Computed values

Co3Zn (No. 187), Ni_Co (next to 12 Co), Ni doping level: 16.7% | MS-PBEl | density of states within about 0.4 eV of the Fermi level: 0.739 states/eV per atom | spin polarisation near the Fermi level: -52.51 % | net spin moment of the cell: 9.059 μB | largest spin moment on one atom: 1.871 μB
Ca2Cu3AlGe4 (No. 115), Ga_Ge (site 2 of 3), Ga doping level: 25% | HSE06 | density of states within about 0.4 eV of the Fermi level: 0.241 states/eV per atom
TiV3C2Ge2 (P3m1), As substituting for Ge (6-fold site), 1 in 8 | r2SCAN+SOC | density of states within about 0.4 eV of the Fermi level: 0.540 states/eV per atom
Ni3Au3InSn5 (No. 156), V_Au (q = 0) (site 1 of 3), 36-atom simulation cell | HSE06 | density of states within about 0.4 eV of the Fermi level: 0.362 states/eV per atom
Hf5N4 (No. 166), Zr_Hf (site 1 of 3), 1 out of 20 | r2SCAN | density of states within about 0.4 eV of the Fermi level: 0.404 states/eV per atom
AgIn3Sn2S8 (No. 160) | LDA | density of states within about 0.4 eV of the Fermi level: 0.106 states/eV per atom
Ti4In2C (No. 141), Nb_Ti (13-fold site), 1 out of 16 | HSE06 | density of states within about 0.4 eV of the Fermi level: 0.498 states/eV per atom
Ag2GeSbS4 (No. 31), Bi_Sb, 1 out of 4 | r2SCAN+SOC | density of states within about 0.4 eV of the Fermi level: 0.132 states/eV per atom
Sc3MnN (No. 167) | PBEsol+SOC | density of states within about 0.4 eV of the Fermi level: 1.131 states/eV per atom | largest spin moment on one atom: 3.197 μB | largest orbital moment on one atom, in size: 0.024 μB
Y4FeZn3 (P4/mmm) | PBEsol | density of states within about 0.4 eV of the Fermi level: 1.032 states/eV per atom | spin polarisation near the Fermi level: -26.97 % | largest spin moment on one atom: 1.597 μB
L12 AuCu3 (No. 221), Ge_Au, 1 out of 8 | optB86b-vdW | density of states within about 0.4 eV of the Fermi level: 0.297 states/eV per atom
Hf5TiC3N3 (No. 156), V_N (q = 0) (site 3 of 3), 36-atom simulation cell | LDA | density of states within about 0.4 eV of the Fermi level: 0.264 states/eV per atom